Mo2As3 (space group No. 12), under biaxial strain of +1.6% in the (001) plane, other dimensions fixed
functional: r²SCAN
⟨dNN⟩: 2.523 Å
minimum first-shell distance around Mo: 2.527 Å
maximum first-shell Mo–neighbour separation r_max: 3.326 Å

Rb2TaNbO6 (space group Imm2), on the lattice of K2TaNbO6
functional: HSE06
⟨dNN⟩: 2.088 Å
average distance from the Rb site to its 12 nearest neighbors: 2.829 Å

Hg4ZnSeTe4 (space group I-4m2), +2% biaxial strain in the (001) plane, other dimensions held
functional: r²SCAN
⟨dNN⟩: 2.785 Å
minimum first-shell distance around Te: 2.720 Å
maximum first-shell Te–neighbour separation r_max: 2.875 Å

Ag3AsSe3 (space group No. 161), under biaxial strain of +1.5% in the (0001) plane, other dimensions fixed
functional: r²SCAN
⟨dNN⟩: 2.496 Å
minimum first-shell distance around Ag: 2.572 Å
maximum first-shell Ag–neighbour separation r_max: 2.841 Å